Computed values

| formula | space group | system | theory | remark | E_form [eV atom⁻¹] | observed |
|---|---|---|---|---|---|---|
| cubic cesium silver iron chloride | - | - | PBEsol | not the ground state | -1.29 | - |
| trigonal Sb2Se5Sn2 | P-3m1 | - | rVV10 | - | -0.35 | Sb2Se5Sn2 (phase not stated): formation enthalpy = -0.3899 eV/atom (298 K, EMF) |
| cubic HgMg3Te4 | P-43m | - | MS2 | doubtful: it includes the strain energy of another functional's geometry | -0.75 | - |
| orthorhombic Ge3O8Sn5 | Pmm2 | 2D sheet, 1-layer-thick film | TM | doubtful: it includes the strain energy of another functional's geometry | -1.26 | - |
| hexagonal Ag2Ti | P6/mmm | - | rev-vdW-DF2 | doubtful: it includes the strain energy of another functional's geometry | 0.08 | - |
| tetragonal Ba2CrFO3 | P4/nmm | - | r2SCAN | - | -3.03 | - |
| orthorhombic Ag12Sb3Sn | Fmm2 | - | r2SCAN | - | 0.03 | - |
| orthorhombic HgS4SeZn4 | Imm2 | - | PBEsol | - | -0.64 | - |
| In2AsSb | Pmc21 | - | WC | doubtful: it includes the strain energy of another functional's geometry | -0.11 | - |
| monoclinic Co2MnSe6 | C2/m | 2D sheet, 1-layer-thick film | HSE06 | doubtful: it includes the strain energy of another functional's geometry | -0.31 | - |
| hexagonal Ga3Ge2La3Mn | P-62m | - | MACE-MPA-0 (machine-learned potential) | not the ground state | -0.59 | - |
| monoclinic O6Pb2RuTi | Pm | - | r²SCAN+D3(BJ) | - | -1.77 | - |